First-principles data

## GeSi3O8 (Cmmm), neutral Si vacancy (site 1 of 2), 24-atom cell
PBEsol results
remark: doubtful: the moment doesn't fit the electron count, so bands are partly filled on this k-mesh
net spin magnetisation per cell: 3.657 μ_B
highest spin moment of any atom: 0.444 μ_B

## Na4Li2MnCl8 (I4/mmm), neutral Li-on-Na antisite, 30-atom cell
PBE results
net spin magnetisation per cell: 10 μ_B
highest spin moment of any atom: 4.376 μ_B

## β-Li$_{3}$PO$_{4}$, Mn-for-Li substitution (site 1 of 2), doped with 16.7% manganese
rSCAN results
net spin magnetisation per cell: 4 μ_B

## andalusite (Al$_{2}$SiO$_{5}$), Zn-for-Al substitution (5-fold site), substitution level 1/8
PBE results
net spin magnetisation per cell: 0.999 μ_B
highest spin moment of any atom: 0.152 μ_B

## In$_{2}$Ga$_{3}$AlP$_{6}$ (P3m1), neutral Ga monovacancy (site 3 of 3), 36-atom supercell
BLYP results
remark: doubtful
net spin magnetisation per cell: 0.986 μ_B
highest spin moment of any atom: 0.380 μ_B

## rock-salt MgS, As-for-S substitution, doped with 3.7% arsenic
r2SCAN results
net spin magnetisation per cell: 1 μ_B
highest spin moment of any atom: 0.323 μ_B

## InGaN2 (P3m1), C substituting for N (site 2 of 6), 1 in 18
AM05 results
remark: doubtful: the moment doesn't fit the electron count, so bands are partly filled on this k-mesh
net spin magnetisation per cell: 0.746 μ_B
highest spin moment of any atom: 0.317 μ_B

## ordered Mg$_{0.5}$Zn$_{0.5}$GeO$_{3}$ (R3), neutral Mg monovacancy, 40-atom supercell
PBEsol+D3(BJ) results
net spin magnetisation per cell: 2 μ_B
highest spin moment of any atom: 0.202 μ_B

## ZnPS$_{3}$ (C2/m), Cl-for-S substitution (site 1 of 2), substitution level 1/18
rev-vdW-DF2 results
remark: doubtful: the moment doesn't fit the electron count, so bands are partly filled on this k-mesh
net spin magnetisation per cell: 0.778 μ_B
highest spin moment of any atom: 0.163 μ_B

## rhombohedral ZnIn$_{2}$S$_{4}$, Sb-for-S substitution (next to 3 In), doped with 25% antimony
LDA results
remark: doubtful
net spin magnetisation per cell: 0.184 μ_B
highest spin moment of any atom: 0.071 μ_B

## wurtzite ZnS (P6$_{3}$mc), Br-for-S substitution, biaxial ε$_{∥}$ = -0.5% on (0001), 25% Br
PBEsol+U results
remark: doubtful
net spin magnetisation per cell: 0.102 μ_B
highest spin moment of any atom: 0.019 μ_B

## GeSi$_{2}$O$_{6}$ (C2), N-for-O substitution (site 1 of 3), doped with 2.78% nitrogen
PBE results
net spin magnetisation per cell: 1 μ_B
highest spin moment of any atom: 0.542 μ_B

## YAl3O6 (R3), neutral Al vacancy (site 2 of 3), 40-atom cell
PBEsol results
net spin magnetisation per cell: 3 μ_B
highest spin moment of any atom: 0.229 μ_B

## SnGe3Si8 (P3m1), neutral Ge vacancy (site 2 of 3), 36-atom cell
LDA results
remark: doubtful
net spin magnetisation per cell: 0.156 μ_B
highest spin moment of any atom: 0.030 μ_B

## TlVO$_{3}$ (Pbcm), H-for-O substitution (site 3 of 3), substitution level 1/24
LDA results
net spin magnetisation per cell: 1 μ_B
highest spin moment of any atom: 0.907 μ_B

## Ba$_{2}$CuO$_{2}$Cl (R-3m), Pd-for-Cu substitution, substitution level 1/4
PBEsol results
net spin magnetisation per cell: 1 μ_B
highest spin moment of any atom: 0.487 μ_B